{"formula": "surface reaction H2(a) → 2 H(a) on rhodium (111) precovered with 2.5 Me-amd per square nanometre", "case": "1.57 nm² cell, Me-amd: N,N'-dimethylacetamidinate", "xc": "harmonic transition-state theory on RPBE//rev-vdW-DF2", "log10 of the reverse rate constant in s⁻¹ at 300 °C, per site at unit coverages": 7.7, "log10 of the probability of reaction per impinging gas molecule at 300 °C, provided the layer does not block it": -1.3}
{"formula": "the reaction CoCl2* → CoCl* + Cl* on Co/Si-terminated CoSi(100) precovered with 13.7 Si per nm²", "case": "1.17 nm² cell", "xc": "harmonic transition-state theory on rev-vdW-DF2", "remark": "this method missed its lab check on clean surfaces' barriers; the surface itself rearranges; the layer rearranges into a higher form than its reference, and a lower one may exist; the saddle has no imaginary mode on a rigid slab", "log10 of the reverse rate constant in s⁻¹ at 300 °C, per site at unit coverages": 4.3}
{"formula": "SiH2I2* → SiH2I* + I* step on Ni-terminated δ-Ni2Si (100) (indexed with b < a < c) bearing a precoverage of 22.9 Ni per square nanometre", "case": "cell cross-section 1.05 nm^2", "xc": "harmonic transition-state theory on optB88-vdW//rev-vdW-DF2", "remark": "the same calculation in rev-vdW-DF2 missed its lab check on clean surfaces' barriers; an adsorbed state may be short-lived; the saddle is mainly another motion than the bond's breaking; further bonds break past the saddle", "log10 of the reverse rate constant in s⁻¹ at 300 °C, per site at unit coverages": -8.5}
{"formula": "SiHC(CH3)(NCH3)2(ads) → SiC(CH3)(NCH3)2(ads) + H(ads) on NiSi(010) (Ni/Si termination, b < a < c)", "xc": "harmonic transition-state theory on r²SCAN+rVV10//rev-vdW-DF2", "remark": "the same calculation in rev-vdW-DF2 missed its lab check on barriers; the surface itself rearranges; a pose that displaces a surface atom is lower", "log10 of the reverse rate constant in s⁻¹ at 300 °C, per site at unit coverages": 8.2}
{"formula": "the reaction Si2H6* → SiH3SiH2* + H* on Ir(211) precovered with 12.8 F per nm²", "case": "1.09 nm² cell", "xc": "harmonic transition-state theory on RPBE//rev-vdW-DF2", "remark": "the layer rearranges into a higher form than its reference, and a lower one may exist; an adsorbate has partly split; an adsorbed state may be short-lived; the barrier may be too low, as DFT didn't follow the whole path; an earlier saddle may be higher", "log10 of the reverse rate constant in s⁻¹ at 300 °C, per site at unit coverages": 7.2}
{"formula": "step HCOOH* + O* → HCOO* + OH* on Ru(0001) with a preadsorbed O coverage of 9.8 nm⁻²", "case": "cell cross-section 1.02 nm^2", "xc": "harmonic transition-state theory on RPBE//rev-vdW-DF2", "remark": "the saddle is mainly another motion than the bond's breaking; may be too fast, as any rise to the separated fragments isn't counted", "log10 of the reverse rate constant in s⁻¹ at 300 °C, per site at unit coverages": 5.4}
{"formula": "surface reaction CH3CH2I_ads → CH2CH2I_ads + H_ads on Mo(110) with 2.9 × 10¹⁴ cm⁻² of preadsorbed (CH3)3CN", "case": "cell cross-section 1.75 nm^2", "xc": "harmonic transition-state theory on RPBE//rev-vdW-DF2", "remark": "an adsorbed state may be short-lived; the barrier may be too high, as the path starts above the reactants' lowest state; the path may rise further; only an estimate, as no saddle converged; further bonds break past the saddle", "log10 of the reverse rate constant in s⁻¹ at 300 °C, per site at unit coverages": 1.6}
{"formula": "elementary step Ru(CH3CH(CH2)CH3)F4* → RuF4* + CH3CH(CH2)CH3* over Al–Ru-terminated RuAl(110)", "xc": "harmonic transition-state theory on r²SCAN+rVV10//rev-vdW-DF2", "remark": "the same calculation in rev-vdW-DF2 missed its lab check on barriers; the energy of spin polarization is rev-vdW-DF2's; the slab's lower magnetic state isn't used", "log10 of the reverse rate constant in s⁻¹ at 300 °C, per site at unit coverages": -6.4}